Computed values

1. B2 rhodium aluminide (#221): r2SCAN (remark: not checked against measurements) relative Fermi surface area of closed hole-like pockets 45 %, fraction of the total Fermi surface area in closed electron pockets 55 %
2. CH<sub>3</sub>CCH* dissociation to CH<sub>3</sub>CC* + H* at the (321) surface of molybdenum: rev-vdW-DF2 (remark: not checked against measurements) ΔE<sub>r</sub> (each adsorbed species calculated separately) -0.33 eV
3. gaseous thd, name: the neutral radical of the 2,2,6,6-tetramethyl-3,5-heptanedionato ligand: ωB97X-D3(BJ) unpaired spin population on the CH group from Hirshfeld analysis 0.59
4. non-crystalline In–Ga–Zn oxide with [In]:[Ga]:[Zn] = 1:3:6, H atom (neighbours Ga at 1.78 Å (which has 5 O); nearest O at 2.40 and 2.46 Å) with the most spin in its sphere at interstitial H (charge 0; as H on metal; nearest metals Ga at 1.8 Å, Ga at 2.5 Å, Zn at 2.7 Å, Zn at 3.1 Å and Zn at 3.3 Å): HSE06 on r2SCAN geometries (remark: a learned potential made the glass; this form is never the stable one in HSE06) Fermi contact term of the ¹H hyperfine interaction 1040 MHz, principal hyperfine parameter A<sub>ii</sub> of ¹H (smallest in magnitude) 1035 MHz, principal value of A(¹H) with the second-largest magnitude 1038 MHz, ¹H HFCC (largest-magnitude principal component) 1046 MHz
5. vacuum-separated ZrO<sub>2</sub> (011) slab containing 8 cation planes and constructed from the non-centrosymmetric orthorhombic structure (space group Pca2_1), polar axis c, with 3 × (O replaced by 2 F) on each face per 38 Å² cell: one-shot HSE06 on r2SCAN+rVV10 orbitals and geometries (remark: not checked against measurements; includes the effect of the field from its faces' net charge) slab excess energy over the bulk crystal and isolated HF and H<sub>2</sub>O at 0 K, divided by the combined area of both faces -0.682 J m⁻², ΔE vs. bulk m-phase (P21/c) and free HF and H<sub>2</sub>O at 0 K -138.9 meV per cation
6. Si dangling bond (backed by three O) with added Cl near the interface of SiO2 on Si0.75Ge0.25(110) strained to Si, 4.3 Å into the amorphous SiO2 from interface 2: r2SCAN (remark: one site in one model; the site was built around H, so may be tight; a lower structure may be missing; not checked against measurements) passivation reaction energy E<sub>r</sub> (products minus reactants) using Cl<sub>2</sub> molecules as the reference, with the Fermi level halfway between the Si<sub>0.75</sub>Ge<sub>0.25</sub> band edges -3.51 eV, passivation reaction energy (negative if exothermic) from HCl, releasing 1/2 H2 (Fermi level at mid-gap of Si0.75Ge0.25) -2.54 eV
7. bare Cu(111) surface, trimethylamine adsorbed, 0.88 nm² cell, gas at 10 Pa: transition-state theory on rev-vdW-DF2//r2SCAN+rVV10 (remark: this method missed its lab check on desorption) log10 θ<sub>eq</sub> of the intact molecule at 250 °C, neglecting reactions -5.4
8. gaseous SiCl3(OtBu)⁻, doublet, anion of: (tert-butoxy)trichlorosilane: ωB97X-D3(BJ) shortest center-to-ligand Si-Cl distance 2.106 angstrom, center-to-ligand d<sub>max</sub>(Si–Cl) 2.294 angstrom, R_Si–O 1.654 angstrom, smallest Cl–Si–Cl bond angle 98 degrees, max. bond angle Cl-Si-Cl 154 degrees, smallest Cl–Si–O bond angle 98 degrees
9. one Ti atom on free-standing monolayer 1T-HfS2 with one S vacancy in the upper face, where it lands from above, in a periodic sheet of 47 atoms: r2SCAN+rVV10 ε<sub>HOMO</sub> relative to E<sub>vac</sub> on the atom's side -4.74 eV, absolute LUMO level on the vacuum scale, atom side -4.58 eV
10. titanium(III) nitride (#225), Hf replacing Ti at the peak of the γ-surface path for a 1/2[1-10] displacement on (110): RPBE on r2SCAN geometries (remark: not checked against measurements) segregation energy at the site closest to the fault plane (negative = bound) 0.114 eV, segregation energy at the lowest-energy site near the fault (negative = bound) 0.034 eV
11. α-quartz SiO2 (P3221), Ge on Si's site next to N on O's site, charge 0, spin 1/2, about C1 symmetry, nucleus: N with 1 Si at 1.71 Å and 1 Ge at 1.80 Å, part of the defect and with the most spin: PBEsol on HSE06 geometries isotropic part of the nitrogen-14 hyperfine tensor 18.3 MHz, nitrogen-14 anisotropic hyperfine parameter (A∥ − a)/2 37.8 MHz, e²Qq/h (¹⁴N) 4.77 MHz, Voronoi atomic spin population ρ 0.841 electrons
12. decomposition CHNH* → CNH* + H* over Si-terminated PtSi(011), indexed with b < a < c: optB88-vdW//rev-vdW-DF2 (remark: not checked against measurements) ΔE<sub>r</sub> (each adsorbed species calculated separately) 0.57 eV
13. a-InGaO (In:Ga = 3:1), O atom (bonded to 3 In; 3.38 Å from the defect) at an O vacancy (charge +2; the missing O was bonded to 4 In; nearest metals In at 2.4 Å, In at 2.5 Å, In at 2.6 Å, In at 3.1 Å and In at 3.2 Å): LAK on r2SCAN geometries (remark: such values missed their lab check; a learned potential made the glass; includes a lasting rearrangement of the glass) ¹⁷O quadrupole coupling C_Q (eQV_zz/h) 4.78 MHz
14. baddeleyite-type hafnium(IV) oxide, Au<sub>Hf</sub> defect, net spin 0 μB at charge -3 and 1 μB at charge -4: HSE06 (remark: it has rearranged away from the named sites; one charge is never the lowest (negative U); the host also self-traps holes; such energies were too low in their lab check) vertical emission energy for radiative hole capture at charge state -4 3.54 eV
15. non-crystalline In–Ga–Zn oxide with [In]:[Ga]:[Zn] = 1:3:2, Ga atom (neighbours O at 1.80, 1.81, 1.89 and 1.89 Å; nearest metal Ga at 3.09 Å; 2.49 Å from the defect) at interstitial H (charge 0; as H on metal; nearest metals Zn at 1.9 Å, Zn at 2.5 Å, Ga at 2.5 Å, Zn at 2.7 Å and Ga at 3.0 Å): r2SCAN (remark: a learned potential made the glass; the structure isn't a minimum in HSE06; this method's Ga and In couplings were 30 to 70% too small in two measured radicals; the isotropic part lacks core polarization; this form is never the stable one in HSE06) A<sub>iso</sub>(⁶⁹Ga) -46.0 MHz, smallest-magnitude ⁶⁹Ga A-tensor principal value -45.0 MHz, ⁶⁹Ga hyperfine principal value (intermediate in magnitude) -45.9 MHz, largest-magnitude principal component of the gallium-69 hyperfine interaction -47.3 MHz
16. the reaction Ni(EtCp)2* + O* → Ni(cyclo[C(CHCH3)CHCHCHCH])(EtCp)* + OH* on Ni(111): r2SCAN+rVV10//rev-vdW-DF2 (remark: this method puts whole depositions too far uphill; its magnetic state may differ from rev-vdW-DF2's) ΔE<sub>r</sub> (each adsorbed species calculated separately) -1.81 eV